Computed values

NaLiC₂N₂ (Pmc2₁, orthorhombic) | LDA (remark: doubtful: it includes the strain energy of another functional's geometry) | formation energy: -0.16 eV/atom
PtPd₂Cu (Cmcm, orthorhombic) | PET-OMAD-S (machine-learned potential) | volume: 14.0 Å³/atom
La₂FeMoCu₂Al₁₀ (C2, monoclinic) | SevenNet-l3i5 (machine-learned potential) | formation energy: -0.38 eV/atom
Zr₄InTe₈ (R3̄m, rhombohedral) | r2SCAN+SOC | density of states within about 0.4 eV of the Fermi level: 0.412 states/eV per atom
Cr₂AuSe₄ (Fd3̄m, cubic), P substituting for Se (P_Se), 12.5% P doping | vdW-DF-C09 | density of states within about 0.4 eV of the Fermi level: 0.447 states/eV per atom | spin polarisation near the Fermi level: 51.13 % | net spin moment of the cell: 9.931 μB | largest spin moment on one atom: 2.739 μB
GaAl₃P₂Sb₂(0 1 0) surface (Cm, monoclinic), slab thickness = 10.3 Å | PBEsol | surface energy: 0.67 J/m2
La₂ScIr₄Ga₃ (C222, orthorhombic) | HSEsol | density of states within about 0.4 eV of the Fermi level: 0.420 states/eV per atom
Mg2LaY2 (Cmcm) | mBEEF | density of states within about 0.2 eV of the Fermi level: 1.164 states/eV per atom